* AuCrTe2 [P-3m1, trigonal], -2% equibiaxial strain in (11-20): PET-OMat-S (machine-learned potential) energy relative to the unstrained cell 4.031 meV/atom, mean in-plane stress, positive in tension -1.364 GPa
* AlB5N6 [Amm2, orthorhombic], under an applied pressure of 1.5 GPa: PBE+D3(BJ) (remark: doubtful) hole mass (harmonic mean over directions) 1.125 m_e